Calculated properties

When zincblende zinc sulfide is calculated with Stillinger-Weber (force field), the energy relative to the P63mc structure is -0.01 meV/atom.